With SevenNet-l3i5 (machine-learned potential), we obtain for hexagonal Al<sub>3</sub>Ga<sub>2</sub>NiLu<sub>3</sub> in #189 a bulk modulus of 88 GPa.

With r²SCAN, we obtain for tetragonal SnIn<sub>3</sub>Pt<sub>4</sub> in #139 a bulk modulus of 152 GPa.